crystal; space group; case; functional; result
zinc-blende BeS; F-43m; -1.5% uniaxial strain along [111]; PBEsol; lowest optical-branch frequency at the BZ center (negative for an imaginary mode) 582.6 cm-1
GaAl2As3; I-4m2; -; PBEsol; "lowest optical-branch frequency at the BZ center (negative for an imaginary mode) 77.02 cm-1; isotropic average of the lattice thermal conductivity tensor at 300 K 35.56 W/(m·K); 300 K lattice thermal conductivity (LTC) transverse to the c axis 39.46 W/(m·K); mean phonon thermal conductivity κph at 300 K, excluding phonon-isotope scattering 35.87 W/(m·K)"
C1 Mo1 Si1 V1; P3m1, trigonal; -; PBEsol; "lowest optical-branch frequency at the BZ center (negative for an imaginary mode) 210.1 cm-1; 300 K lattice-scattering resistivity in the basal plane 51.20 μΩ·cm; ρph(300 K) along c 56.03 μΩ·cm; electron-phonon coupling parameter 0.601; electronic mean free path at T = 300 K 2.342 nm"
Heusler HfPd₂In; -; -; LDA; lowest optical-branch frequency at the BZ center (negative for an imaginary mode) 94.68 cm-1